DFT results

Crystal & Symmetry & System & Method & Remark & Result \\
\hline
c-indium sesquioxide & - & substitutional Al on the In site adjacent to substitutional C on the O site, net charge +2, at the In lattice position having 6 O atoms 2.13 to 2.23 Å away & DFT (r2SCAN) & such values missed their lab check, which had only other elements & In 3d initial-state CLS (binding-energy scale, perfect-crystal reference) of one atom at a distance of 3.0 Å from the defect centre 0.96 eV; In 3d initial-state CLS (binding-energy scale, perfect-crystal reference) of one atom at a distance of 3.1 Å from the defect centre 0.91 eV; initial-state In 3d BE shift vs. pristine bulk (one atom at 3.3 Å from the defect center, lower-valued of 2 distinct environments there) 0.90 eV; initial-state ΔE$_B$(In 3d) w.r.t. perfect crystal (one atom at r = 3.3 Å from defect center, higher-valued of 2 site types at this r) 1.09 eV; In 3d initial-state CLS (binding-energy scale, perfect-crystal reference) of one atom at a distance of 3.5 Å from the defect centre 1.15 eV; mean initial-state In 3d binding energy shift of 2 atoms at 3.8 Å from the defect centre, relative to the pristine crystal 0.82 eV \\
gaseous MoCl3(OtBu) & - & name: (tert-butoxo)trichloromolybdenum & PBE0-D3(BJ)//ωB97X-D3(BJ) & the singlet is spin-contaminated, so the true gap is probably about twice this & electronic energy difference (singlet minus triplet) 0.35 eV \\
bare (110) face of tungsten & - & inhibitor layer of octylphosphonic acid (bound by OctPO3H2 → PC8H18O3* + ½ H2), A = 1.48 nm², θ = 0.7 molecules nm⁻² & r2SCAN+rVV10 & - & work function 3.94 eV \\
amorphous InGaZnO4 & - & O atom (bonded to 1 Ga and 3 Zn; to 1 Ga and 2 Zn without the defect; 3.69 Å from the defect) at an O vacancy (charge +2; the missing O was bonded to 1 Ga and 2 Zn; nearest metals Zn at 2.6 Å, Zn at 2.8 Å, Zn at 2.9 Å, Ga at 2.9 Å and Ga at 3.5 Å) & DFT (r2SCAN) & not checked against measurements; a learned potential made the glass; without the cell's charged background, about 0.2 eV higher per unit of positive charge; with the core hole its sign may differ & ΔE$_B$(O 1s, initial state) with respect to the pristine-film O average 0.60 eV; initial-state O 1s core-level binding energy shift relative to the same atom in the defect-free structure 0.23 eV \\
alpha-gallia & R$\bar{3}$c & substitutional C on the O site, growth conditions chosen to minimise the dopant's formation energy, chemical potentials of 0 eV (C) and -3.34 eV (O) referenced to the elements & r2SCAN with HSE06 band edges & an unsure finite-size correction; not checked against measurements & formation energy (charge +4, Fermi level at VBM) -5.91 eV \\
the gas-phase dissociation AlHMe⁺ → AlH + CH3⁺ & - & - & ωB97M-V//ωB97X-D3(BJ) & not checked against measurements & dissociation energy at 0 K 5.13 eV \\
O vacancy near the o-Hf$_{0.5}$Zr$_{0.5}$O$_2$(100)/a-Al$_2$O$_3$ interface & - & 0.0 Å into the amorphous Al2O3 from interface 1, total charge 0, reaction: among the atoms of the O vacancy + H2, a step that breaks Al-H and Al-H and forms Zr-H and Hf-H & DFT (r2SCAN) & one path at one site in one model; a more direct path may be much lower; a higher saddle may be missing; more than one step, with one saddle converged; the products have a lower arrangement; not checked against measurements & reverse reaction barrier 0.94 eV \\
non-crystalline In-Ga oxide of metal composition In:Ga = 2:1 & - & Ga atom (bonded to 5 O; to 4 O without the defect; 2.52 Å from the defect) at interstitial H (charge +1; as a hydroxyl; nearest metals Ga at 2.3 Å, Ga at 2.5 Å, In at 2.7 Å, In at 3.1 Å and In at 3.3 Å) & DFT (r2SCAN) & such values missed their lab check; a learned potential made the glass; includes a lasting rearrangement of the glass; the sign means little, as η is near 1 & C_Q(⁷¹Ga) 10.3 MHz; quadrupole asymmetry parameter η 0.94 \\
free pair of neutral rhodium atoms & - & lowest-energy electronic solution found, vs. two non-interacting atoms & scalar-relativistic LDA & not checked against measurements & interaction energy at a separation of 0.35 Å 8079.6 eV; interaction energy at a separation of 0.4 Å 5535.1 eV; interaction energy at a separation of 0.45 Å 3929.1 eV; interaction energy at a separation of 0.5 Å 2887.7 eV; interaction energy at a separation of 0.6 Å 1643.9 eV; interaction energy at a separation of 0.7 Å 951.4 eV \\
wurtzite aluminium nitride & P6$_3$mc & interstitial H adjacent to the N self-interstitial, charge -2, Cs symmetry, local vibrational mode: the 3rd highest of 4 & PBEsol at r2SCAN's lattice & - & harmonic wavenumber for a supercell of 72 lattice sites with single-k-point sampling 1131 cm⁻¹ \\
Ru & P63/mmc & free-standing 0.64 nm thick (0001) film, 3 atomic layers, with 7.9 H atoms/nm² adsorbed in an ordered layer on the top face & DFT (r2SCAN) & - & DOS(E$_F$) normalised by the number of atoms in the conductor 0.925 states/(eV atom) \\
Zr-doped InGaZnO$_4$ (R3m, 25% of Ga sites substituted, 3.1×10²¹ cm⁻³) & - & Ga/Zn layer-ordered crystal, periodic neutral dopants, pristine r2SCAN cell, no SOC & DFT (r2SCAN) & not checked against measurements & mean energy E$_d$ − E$_v$ of the Zr-derived d level within the conduction band 5.10 eV; E$_{min}$ − E$_{VBM}$ for the Zr d level in the conduction band 4.67 eV; top of the Zr-derived d level resonant in the conduction band, referenced to E$_v$ 5.55 eV; filling fraction of the Zr d band within the conduction band 0.0 %; percentage zirconium character of the resonant Zr d level in the conduction band 60 % \\
the gas-phase dissociative electron attachment e⁻ + CHFBr2 → CHBr2⁻ + F & - & - & r2SCAN-D4//ωB97X-D3(BJ) & not checked against measurements & minimum energy thermochemically required for the reaction at 0 K 2.92 eV \\
substitutional La_Hf in a Mo(110)/m-HfO$_2$(010)/Mo(110) stack with 5.6 excess O atoms per nm² & - & in the m-HfO$_2$ dielectric, 5.3 Å from the terminating plane of the electrode at interface 1, first shell of 7 O, density per area 9.4×10¹³ cm⁻² & LAK & one site in one model & defect charge state in electronic equilibrium with the electrode -1 e; defect-induced gain in Bader electrons of the electrode -0.41; charge state of the La atom by Bader charge partitioning 2.17 e \\
amorphous Si3N4 with 4.3 NH2 and 4.3 NH per nm², carrying the product of N-H* + Mo(NMe2)4 → N-Mo(NMe2)3* + HNMe2 & - & reaction Mo(NMe2)3* + H2 → MoH(NMe2)2* + HNMe2, 1.16 nm² cell, gas at 10 Pa & transition-state theory on r2SCAN+rVV10 & not checked against measurements; a structure isn't fully relaxed; its edge-sharing tetrahedra may be unusually reactive; one patch of a glass that a learned potential made; the reference surface relaxed to a lower form; the slab has a lower form & log10(net TOF / s⁻¹) at 150 °C, without competing reactions -8.8; log10(net TOF / s⁻¹) at 250 °C, without competing reactions -6.7; log10(net TOF / s⁻¹) at 350 °C, without competing reactions -5.3; log10(net TOF / s⁻¹) at 450 °C, without competing reactions -4.2 \\
amorphous HfO$_2$ with 6.7 OH/nm² & - & reaction O-H* + Hf(NMe2)4 → O-Hf(NMe2)3* + HNMe2 (Hf(NMe2)4 = tetrakis(dimethylamido)hafnium) at a full inhibitor layer of hexamethyldisilazane (bound by SiMe3(NHSiMe3) + H* → SiC3H9* + SiC3H11N; 2.5 per nm²), surface cell area 1.19 nm² & rev-vdW-DF2//r2SCAN+rVV10 & not checked against measurements; one patch of a glass that a learned potential made; the top may be a constrained point on the way into the layer & E$_{TS}$ − E(separated reactants) 0.90 eV; energy barrier with respect to the adsorbed state 1.59 eV; transition-state energy difference between the inhibited and uninhibited surfaces (inhibited − uninhibited, each at its best site) 2.57 eV \\
CH$_3$CHCH* ⟶ CH$_2$CHCH* + H* at the Si-terminated (011) facet of RhSi (MnP structure type, lattice constants b < a < c) & - & - & rev-vdW-DF2 & this method missed its lab check & activation barrier relative to the adsorbed reactant 0.94 eV \\
a single Mo adatom on Ta(110) with Mg in a quarter of its top layer & - & - & transition-state theory on r2SCAN+rVV10 & not checked against measurements; the search for paths was incomplete; the adatom is metastable, as it's lower once it enters or rearranges the surface; a saddle lies slightly off the traced path; the added element's arrangement is assumed; the prefactor is assumed, and may be tenfold off & exchange frequency per pathway with a surface atom at 25 °C 0.25 s⁻¹; exchange frequency per pathway with a surface atom at 100 °C 130 s⁻¹; exchange frequency per pathway with a surface atom at 250 °C 170000 s⁻¹; exchange frequency per pathway with a surface atom at 400 °C 8.7e+06 s⁻¹ \\
second transition state in the aqueous cleavage of the Si-Si bond of Si(OSiH3)2(SiH3)-SiH3 (a cluster model of silicon under its native oxide) by HF2⁻ & - & 3 further explicit waters, etchant at 1 mol/L, associative path; at this point: Si-Si breaks & B3LYP-D4/C-PCM & - & interatomic distance r(Si-Si) for the bond to the departing group 3.183 Å; magnitude of the imaginary wavenumber 41 cm⁻¹ \\
otherwise hydrogen-covered silicon (001)-(2×1) surface with SB steps in the nonrebonded configuration & - & reaction Si2H6(g) → Si2H5* + H* (dissociative adsorption) at two neighbouring atoms of a step's edge (bare Si and bare Si), 4.73 nm² supercell & transition-state theory on HSE06-D3(BJ)//r2SCAN+rVV10 & r2SCAN+rVV10 missed its lab check on barriers; a spin crossing wasn't calculated; its electronic state is in doubt & log10 of the rate in s⁻¹ per unoccupied site for gas-phase reactant at 1 Torr crossing the barrier at 600 °C 4.2; log10 of the rate in s⁻¹ per unoccupied site for gas-phase reactant at 1 Torr crossing the barrier at 800 °C 3.9; log10 of the rate in s⁻¹ per unoccupied site for gas-phase reactant at 1 Torr crossing the barrier at 1000 °C 3.7; log₁₀ of the first-order rate constant for reaction from the adsorbed state, in s⁻¹, at 400 °C 11.0; log₁₀ of the first-order rate constant for reaction from the adsorbed state, in s⁻¹, at 600 °C 11.2; log₁₀ of the first-order rate constant for reaction from the adsorbed state, in s⁻¹, at 800 °C 11.3 \\
α-quartz SiO2(0001) with 9.7 geminal silanols per nm² & - & etch step (*O)SiF3 + NH3(g) → *OH + SiF3(NH2)(g) (NH3 breaking the last Si-O back bond; once the site has reacted with 1 HF), 1.44 nm² cell & HSE06-D3(BJ)//r2SCAN+rVV10 & not checked against measurements; a better way to the gas may need less & desorption energy of the gas-phase product 0.83 eV \\
Mo(110) with 10.7 × 10¹⁴ Cl atoms/cm² adsorbed onto its 0.5 ML (2×1) phase of threefold-hollow O & - & 1.12 nm² supercell & r2SCAN+rVV10 & a rebuilt layer, which a real surface needn't reach; from a provisional projection & mean ICOHP per Cl–Mo bond, added Cl with 3 Mo neighbours -2.22 eV; mean Cl-Mo bond order (ICOBI) for added Cl bonded to 3 Mo 0.32 \\
bare Cu$_2$O(111) surface & - & ordered monolayer of the phosphonic acid C6H6F9O3P (R-PO(OH)2 → RPO3H* + H*, R = 1H,1H,2H,2H-perfluorohexyl, H* on a surface anion), 3.23 molecules/nm², 1 per cell & BEEF-vdW on rev-vdW-DF2 geometries & this kind of calculation missed its lab check; such changes were mostly too negative; a non-stoichiometric surface may be more stable; includes a rearrangement of the surface & work function shift ΔΦ on coating (vacuum-level step, excluding band bending) 0.74 eV \\
amorphous SiCN:H dielectric whose H atomic fraction is 39% (represented by Si$_{36}$N$_{22}$C$_{28}$H$_{54}$) & - & one NH3 molecule, lowest-energy site in one cell, centered 2 Å from the nearest atom of the pristine glass, shortest contact N–H 1.91 Å & r2SCAN+rVV10 & not checked against measurements; the glass is a bond-switching model & insertion energy (from the gas phase, negative when bound) -0.58 eV; zero-point correction to the dissolution energy 0.09 eV \\